DFT results

Crystal, Symmetry, Case, Method, Remark, Result, experiment
trigonal Hg₃Mg₃Se₅Te, P3m1, -, SG4, -, elastic constant C44 11.41 GPa; Poisson's ratio (Hill average) 0.373; longitudinal speed of sound in a polycrystal 3.306 km/s; transverse speed of sound in a polycrystal 1.487 km/s; elastic Debye temperature 163.6 K, -
tetragonal ordered Mg₀.₄Cd₀.₂Zn₀.₄S, I-4m2, -, SevenNet-0 (machine-learned potential), -, elastic constant C44 30.98 GPa; Poisson's ratio (Hill average) 0.330; longitudinal speed of sound in a polycrystal 5.194 km/s; transverse speed of sound in a polycrystal 2.616 km/s; elastic Debye temperature 309.4 K, -
cubic Co₇Cu, Fm-3m, at the lattice parameters of Pd₇Cu, BEEF-vdW, -, elastic constant C44 29.70 GPa; largest spin moment on one atom 1.949 μB; Poisson's ratio (Hill average) 0.114; longitudinal speed of sound in a polycrystal 2.433 km/s; transverse speed of sound in a polycrystal 1.607 km/s; elastic Debye temperature 210.5 K, -
Ta3NbW2C3, P3m1, P3m1 order with 12% unlike pairs, PET-OMAD-S (machine-learned potential), -, elastic constant C44 82.42 GPa; highest zone-centre vibration of the computed cell 692.0 cm⁻¹; energy relative to the P3m1 order with 0% unlike pairs -8.083 meV/atom; Poisson's ratio (Hill average) 0.312; longitudinal speed of sound in a polycrystal 5.184 km/s; transverse speed of sound in a polycrystal 2.709 km/s, -
rhombohedral S₂Sb₄Se, R-3m, -, rVV10, -, elastic constant C44 26.29 GPa; Poisson's ratio (Hill average) 0.276, -
LiCu3ZrTe4, P-43m, -, AM05, -, elastic constant C44 11.79 GPa; Poisson's ratio (Hill average) 0.347; longitudinal speed of sound in a polycrystal 3.175 km/s; transverse speed of sound in a polycrystal 1.537 km/s; elastic Debye temperature 173.2 K, -
tetragonal CuIrMnTi, P4₂/mmc, -, PET-OMat-S (machine-learned potential), -, elastic constant C44 108.0 GPa; Poisson's ratio (Hill average) 0.294; longitudinal speed of sound in a polycrystal 4.893 km/s; transverse speed of sound in a polycrystal 2.643 km/s; elastic Debye temperature 368.6 K, -
trigonal Hf₃N₄Sc₂, P-3m1, -, PET-OMat-S (machine-learned potential), -, elastic constant C44 108.6 GPa; Poisson's ratio (Hill average) 0.234; longitudinal speed of sound in a polycrystal 6.052 km/s; transverse speed of sound in a polycrystal 3.568 km/s; elastic Debye temperature 501.9 K, -
trigonal Al₄AsBi₅Ga₂, P3m1, -, GAM, -, elastic constant C44 18.48 GPa; Poisson's ratio (Hill average) 0.256; longitudinal speed of sound in a polycrystal 3.280 km/s; transverse speed of sound in a polycrystal 1.879 km/s; elastic Debye temperature 192.5 K, -
tetragonal Pd₂PtW, I4/mmm, -, EAM (force field), -, elastic constant C44 53.51 GPa; Poisson's ratio (Hill average) 0.433; longitudinal speed of sound in a polycrystal 3.985 km/s; transverse speed of sound in a polycrystal 1.372 km/s; elastic Debye temperature 185.2 K, -
Sr3In3Ge2TaO14, P321, -, SevenNet-0+D3(BJ) (machine-learned potential), -, elastic constant C44 20.32 GPa; Poisson's ratio (Hill average) 0.394; longitudinal speed of sound in a polycrystal 4.560 km/s; transverse speed of sound in a polycrystal 1.906 km/s; elastic Debye temperature 259.6 K, -
Y3TiSn2N2, P3m1, -, PET-OMat-S (machine-learned potential), -, elastic constant C44 62.85 GPa; Poisson's ratio (Hill average) 0.245; longitudinal speed of sound in a polycrystal 5.282 km/s; transverse speed of sound in a polycrystal 3.069 km/s; elastic Debye temperature 378.9 K, -
ZrPo, P63/mmc, -, PET-MAD-S 1.6 (machine-learned potential), -, elastic constant C44 37.87 GPa; Poisson's ratio (Hill average) 0.295; longitudinal speed of sound in a polycrystal 3.692 km/s; transverse speed of sound in a polycrystal 1.991 km/s; elastic Debye temperature 221.5 K, -
Y2Mn3CoSi4, P-4m2, -, PET-OMat-S (machine-learned potential), -, elastic constant C44 88.23 GPa; Poisson's ratio (Hill average) 0.258; longitudinal speed of sound in a polycrystal 6.320 km/s; transverse speed of sound in a polycrystal 3.610 km/s; elastic Debye temperature 479.6 K, -
tetragonal FeMgPd₆, P4/mmm, -, PET-OMat-S (machine-learned potential), -, elastic constant C44 76.45 GPa; Poisson's ratio (Hill average) 0.338; longitudinal speed of sound in a polycrystal 4.529 km/s; transverse speed of sound in a polycrystal 2.239 km/s; elastic Debye temperature 302.6 K, -
rhombohedral Al₃CoNi₂Ru₂, R3m, -, PET-OMat-S (machine-learned potential), -, elastic constant C44 61.31 GPa; Poisson's ratio (Hill average) 0.325; longitudinal speed of sound in a polycrystal 6.054 km/s; transverse speed of sound in a polycrystal 3.080 km/s; elastic Debye temperature 441.8 K, -
hexagonal AlAsC₂Hf₄, P-6m2, -, PET-OMat-S (machine-learned potential), -, elastic constant C44 108.9 GPa; Poisson's ratio (Hill average) 0.234; longitudinal speed of sound in a polycrystal 5.087 km/s; transverse speed of sound in a polycrystal 2.997 km/s; elastic Debye temperature 389.6 K, -
tetragonal Al₃NbRu₂, P4/mmm, -, PET-OMat-S (machine-learned potential), -, elastic constant C44 108.1 GPa; Poisson's ratio (Hill average) 0.267; longitudinal speed of sound in a polycrystal 6.505 km/s; transverse speed of sound in a polycrystal 3.670 km/s; elastic Debye temperature 496.0 K, -
In2Al3As4Sb, I-4m2, -, PET-MAD-S 1.6 (machine-learned potential), -, elastic constant C44 40.93 GPa; Poisson's ratio (Hill average) 0.282; Vickers hardness (empirical estimate) 4.598 GPa; longitudinal speed of sound in a polycrystal 4.661 km/s; transverse speed of sound in a polycrystal 2.567 km/s; elastic Debye temperature 286.4 K, -
tetragonal Al₂Mo₂Ti, P4/mbm, -, PET-OMat-S (machine-learned potential), -, elastic constant C44 100.4 GPa; Poisson's ratio (Hill average) 0.270; longitudinal speed of sound in a polycrystal 6.680 km/s; transverse speed of sound in a polycrystal 3.748 km/s; elastic Debye temperature 496.3 K, -
NbWMo2Co12, P-6m2, -, PET-OMat-S (machine-learned potential), -, elastic constant C44 109.8 GPa; Poisson's ratio (Hill average) 0.272; longitudinal speed of sound in a polycrystal 6.133 km/s; transverse speed of sound in a polycrystal 3.434 km/s; elastic Debye temperature 502.5 K, -
TiCo4Ni, F-43m, -, r²SCAN, doubtful, elastic constant C44 87.07 GPa; largest spin moment on one atom 1.804 μB; Poisson's ratio (Hill average) 0.323; longitudinal speed of sound in a polycrystal 6.068 km/s; transverse speed of sound in a polycrystal 3.101 km/s; elastic Debye temperature 454.3 K, -
rhombohedral FePd₄Si₂, R-3m, -, PET-OMat-S (machine-learned potential), -, elastic constant C44 31.75 GPa; Poisson's ratio (Hill average) 0.436; longitudinal speed of sound in a polycrystal 4.531 km/s; transverse speed of sound in a polycrystal 1.528 km/s; elastic Debye temperature 211.6 K, -
tetragonal Ni₁₂PdSn₃, P4/mmm, -, MACE-MPA-0 (machine-learned potential), -, elastic constant C44 103.8 GPa; Poisson's ratio (Hill average) 0.301; longitudinal speed of sound in a polycrystal 5.402 km/s; transverse speed of sound in a polycrystal 2.885 km/s; elastic Debye temperature 411.1 K, -
rhombohedral CGaW₂, R-3m, at the lattice parameters of Nb₂GaC, GGA-PBEsol, -, elastic constant C44 -51.03 GPa, -
tetragonal lead molybdenum oxide, I4₁/a, P = 16 GPa, r²SCAN, -, elastic constant C44 30.85 GPa, PbMoO4 (I41/a) at ambient pressure: C44 = 26.7 GPa (single crystal)
tetragonal CaFePtSi₂, I-4m2, -, SevenNet-l3i5 (machine-learned potential), -, elastic constant C44 52.96 GPa; Poisson's ratio (Hill average) 0.318; longitudinal speed of sound in a polycrystal 5.026 km/s; transverse speed of sound in a polycrystal 2.598 km/s; elastic Debye temperature 340.8 K, -
trigonal BaF₆Mn₂, P-31m, -, GGA-PBEsol, -, elastic constant C44 28.23 GPa; largest spin moment on one atom 4.549 μB; magnetocrystalline anisotropy (positive for an easy axis) 0.003 meV/atom; magnetocrystalline anisotropy per volume (positive for an easy axis) 0.025 MJ/m³; orbital moment of the most magnetic element 0.000 μB; Poisson's ratio (Hill average) 0.362, -
tetragonal MnPb₄Se₄Te, I-4, -, PET-OMat-S (machine-learned potential), -, elastic constant C44 11.90 GPa; Poisson's ratio (Hill average) 0.321; longitudinal speed of sound in a polycrystal 2.647 km/s; transverse speed of sound in a polycrystal 1.359 km/s; elastic Debye temperature 143.9 K, -
rhombohedral In₃O₁₂Sc₃W, R3, -, CHGNet 0.3.0+D3(BJ) (machine-learned potential), -, elastic constant C44 61.92 GPa; Poisson's ratio (Hill average) 0.344; longitudinal speed of sound in a polycrystal 5.857 km/s; transverse speed of sound in a polycrystal 2.859 km/s; elastic Debye temperature 417.5 K, -
rhombohedral C₃W₄, R-3m, -, MACE-MPA-0 (machine-learned potential), -, elastic constant C44 116.0 GPa; Poisson's ratio (Hill average) 0.350; longitudinal speed of sound in a polycrystal 5.247 km/s; transverse speed of sound in a polycrystal 2.519 km/s; elastic Debye temperature 376.6 K, -
rhombohedral P₄SeY₅, R-3m, -, PET-MAD-S 1.6 (machine-learned potential), -, elastic constant C44 64.64 GPa; Poisson's ratio (Hill average) 0.222; longitudinal speed of sound in a polycrystal 5.559 km/s; transverse speed of sound in a polycrystal 3.325 km/s; elastic Debye temperature 383.5 K, -